hexagonal Ba₃Ir₂O₉(112̄0) surface (space group P6̄m2)
functional: DFT-r2SCAN
surface energy: 0.65 J/m²

rhombohedral Ta₃C₂H(011̄8) surface (space group R3m)
functional: DFT-r2SCAN
surface energy: 2.10 J/m²

cubic Re₂TiW(221) surface (space group Fm3̄m)
functional: DFT-r2SCAN
surface energy: 3.67 J/m²

tetragonal LiOSr(111) surface (space group P4/nmm)
functional: DFT-r2SCAN
surface energy: 0.56 J/m²

tetragonal Ag₂AsCuSe₄(121) surface (space group I4̄)
functional: r2SCAN+rVV10
surface energy: 0.47 J/m²

rhombohedral BiLa₂NaSSe(011̄5) surface (space group R3m)
functional: r2SCAN+rVV10
remark: may be polar
surface energy: 0.54 J/m²

hexagonal AsGeK(213̄0) surface (space group P6₃mc)
functional: r2SCAN+rVV10
surface energy: 0.59 J/m²

rhombohedral AsCdInMgSe₂(112̄3) surface (space group R3m)
functional: DFT-r2SCAN
surface energy: 0.49 J/m²

rhombohedral B₃NbO₁₃Ti₃(022̄1) surface (space group R3)
functional: DFT-r2SCAN
surface energy: 0.67 J/m²

cubic InS₄Sc₂(310) surface (space group Fd3̄m)
functional: DFT-r2SCAN
surface energy: 0.47 J/m²

trigonal Ag₄Li₅Sb₃(21̄1̄2) surface (space group P31m)
functional: DFT-r2SCAN
remark: perhaps lowered by a distortion
surface energy: 0.58 J/m²

monoclinic Na₄O₃Zn(001) surface (space group Cc)
functional: DFT-r2SCAN
surface energy: 0.63 J/m²

cubic CoIr₂S₄(100) surface (space group Fd3̄m)
functional: r2SCAN+rVV10
remark: may be polar
surface energy: 1.31 J/m²

monoclinic Nb₂Ti(101) surface (space group P2₁/m)
functional: r2SCAN+rVV10
surface energy: 2.60 J/m²

tetragonal ordered Ga₀.₆₂₅Al₀.₃₇₅As(001) surface (space group P4̄)
functional: DFT-r2SCAN
surface energy: 0.96 J/m²

orthorhombic B₂Mo₄Ta₅(101) surface (space group Cmmm)
functional: DFT-r2SCAN
surface energy: 3.02 J/m²

monoclinic Al₁₃Co₄(010) surface (space group C2/m), spin polarization neglected
functional: DFT-r2SCAN
surface energy: 1.39 J/m²

V2C (space group P-3m1), (01-11) surface
functional: DFT-r2SCAN
surface energy: 2.65 J/m²

cubic AlSb (aluminum antimonide) (space group Pm3̄n), (221) face
functional: r2SCAN+rVV10
surface energy: 0.43 J/m²

PtGeTe (space group P213), (110) surface
functional: r2SCAN+rVV10
surface energy: 1.29 J/m²

Na3AgGeTe4 (space group P-43n), (111) surface
functional: r2SCAN+rVV10
remark: perhaps lowered by a distortion
surface energy: 0.36 J/m²

trigonal B₉Br₈N₉Ni₄(101̄3) surface (space group P3m1)
functional: r2SCAN+rVV10
remark: may be polar
surface energy: 1.06 J/m²

triclinic Ba₃TeO₆ (barium orthotellurate) (space group P1̄), (011̄) face
functional: DFT-r2SCAN
remark: perhaps lowered by a distortion
surface energy: 0.85 J/m²

trigonal CdCu₂Mg₂Te₄(101̄2) surface (space group P3̄m1)
functional: r2SCAN+rVV10
surface energy: 0.40 J/m²